- Co₃NiTi₂ (R3̄m), substitutional scandium impurity at the titanium site (Sc_Ti), substitution level 1/8: HSE12 spin polarisation near the Fermi level -7.22 %, net spin moment of the cell 9.569 μB, largest spin moment on one atom 1.998 μB
- Hf2Sn2PtSe10 (Cm): DFT (r2SCAN) (remark: doubtful: it includes the strain energy of another functional's geometry) energy of formation -0.86 eV/atom